At the r²SCAN+rVV10 with HSE06 band edges level, the point defect Al_{Sb} in AlSb (F-43m) (in the growth limit that most favours this defect) (remark: further charges may be stable) shows a formation energy (charge 0, Fermi level at VBM) of 2.45 eV, a formation energy (charge -1, Fermi level at VBM) of 2.95 eV and a formation energy (charge -2, Fermi level at VBM) of 3.93 eV. According to r²SCAN+rVV10, the (100) surface plane of MgTe (F-43m) (terminated by a half-occupied layer of Mg, with Te beneath) has an outward shift δz of outer Mg atoms with respect to mid-slab of -2.53 Å. At the DFT-HSE06 level, the point defect N_{O} in MgSn2O5 (Cmcm) (8f site, fractional coordinates 0, 0.31, 0.06) shows an acceptor level (−1/0) above E_v of 2.06 eV and an acceptor level (−1/0) below E_c of 1.54 eV. According to DFT-r2SCAN, the (01-12) surface plane of corundum-type V2O3 (O-terminated, with V beneath) has a surface formation energy of 1.38 J m⁻².